Computed values

r²SCAN+rVV10 on rescaled rev-vdW-DF2 geometries gives nitrogen interstitial in the subsurface region of Ir(111) (the most weakly bound atom of an adsorbed layer of 5.2 N atoms/nm² (3 per cell), with the others left on the surface, most stable site 2.15 to 4.3 Å deep) (remark: the same calculation in rev-vdW-DF2 missed its lab check on pure metals; reference state: metastable, as a structure with two adatoms bonded lies lower) a relative energy vs. surface N of 2.77 eV.